hydroxylated monoclinic ZrO2(-111) surface (4.5 bridging OH/nm²), Sn atom (bonded to 4 N, and to O of the surface) of intact adsorbed Sn(NMe2)4, surface coverage 0.75 nm⁻² by r²SCAN ΔSCF on r²SCAN+rVV10 geometries (remark: its lab check passed, but had no case like this; its calibration, in a metal, may not carry over; a bond of the surface opens) -> core-level Sn 3d5/2 binding energy (from the vacuum level of the adsorbate-free surface, calibrated to one measured line) 491.00 eV
Si(100)-(2×1), with one F on each dimer atom, Sn atom (bonded to 4 N) of intact adsorbed Sn(NMe2)4, coverage 0.85 per nm² by HSE06 ΔSCF on r²SCAN+rVV10 geometries (remark: its lab check passed, but had no case like this; its calibration, in a metal, may not carry over; at best metastable, as a reacted form is lower; less sure, as electrons probably drifted into a level that the hole pulls down) -> core-level Sn 3d5/2 binding energy (from the vacuum level of the adsorbate-free surface, calibrated to one measured line) 492.99 eV